Simulation summary

Crystal & Symmetry & System & Theory & Remark & Result & experimental value \\
\hline
ordered PtGe$_{0.5}$Si$_{0.5}$ (100) & Pmma & film 9.8 angstroms in thickness & DFT-PBEsol & - & density of states within about 0.2 eV of the Fermi level 0.199 states/eV per atom & - \\
ordered Mg$_{0.5}$Cd$_{0.5}$Se (110) & Pmn2$_{1}$ & film 7.6 angstroms in thickness & DFT-PBE & doubtful: it includes the strain energy of another functional's geometry & surface energy 0.67 J/m2 & - \\
Nb$_{3}$W$_{3}$C$_{5}$ & Cm & C-site B (B$_{\mathrm{C}}$) (site 1 of 3), 20% B-doped & DFT-PBE & - & lattice constant a 5.413 Å; lattice constant b 9.503 Å; lattice constant c 5.402 Å; mean distance from the doped site to its 6 nearest neighbours 2.219 Å; change in volume per atom 1.200 % & - \\
ilmenite MgSnO$_{3}$ & - & Sn-site Ta (Ta$_{\mathrm{Sn}}$), substituted fraction x = 1/8 & PET-OMat-S (machine-learned potential) & - & substitution energy -3.51 eV & - \\
ZrTiO4 & I41md & - & DFT-PBEsol & - & density 4.875 g/cm³; mean distance to the nearest neighbour 1.965 Å; lattice constant a 6.684 Å; lattice constant c 6.193 Å; mean distance from Zr to its 6 nearest neighbours 2.084 Å & ZrTiO4 (orthorhombic, Pbcn): density 5.15 g/cm³ (theoretical density from unit cell) \\
ordered Hf$_{0.5}$Zr$_{0.5}$O$_{2}$ & P2$_{1}$ & - & WC & doubtful: it includes the strain energy of another functional's geometry & formation energy -3.67 eV/atom & - \\
SnZnTe2 & R3m & sheet, 1 layer & PBE0@PBE & - & theoretical smallest direct gap 2.549 eV & - \\
TaNb$_{2}$BiO$_{10}$ & Amm2 & neutral O-site vacancy (V$_{\mathrm{O}}$) (site 3 of 6), 28 atoms per supercell, pure elements as reference & DFT-PBEsol & doubtful: it includes the strain energy of another functional's geometry & formation energy -0.72 eV & - \\